r²SCAN run on monoclinic HfO2 in P21/c, Rh on Hf's site, net spin 0 μB at charge -3 and 1 μB at charge -4, in a metastable form at charge -3 (remark: a lower electronic state was found; one charge is never the lowest (negative U); the host also self-traps holes; such barriers missed their lab check, and real ones can be far lower) finished: classical capture barrier from the configuration-coordinate curves (hole capture at charge -4) = 2.27 eV, Marcus capture barrier (hole capture at charge -4) = 1.23 eV